Simulation summary

Zr3CN2 (P-6m2, hexagonal), silicon at the carbon position, substitution level 1/6 by DFT (PBEsol) → density of states within about 0.4 eV of the Fermi energy 0.280 states/eV per atom